First-principles data

compound  case  theory  remark  energy relative to 0.75 perovskite SrTiO3 + 0.25 perovskite SrHfO3 [meV per formula unit]
a (111) superlattice of perovskite SrTiO3 and SrHfO3  3 and 1 cation planes in turn, stress-free  r2SCAN+rVV10  not checked against measurements  54.9